Calculated properties

formula	system	method	average Al-Ru bonding distance, added atoms to substrate atoms [Å]	average Ni-Ru bonding distance, added atoms to substrate atoms [Å]
CsCl-type NiAl(110) with one adsorbed Ru atom per cell	93 Å² surface cell	DFT-r2SCAN	2.44	2.30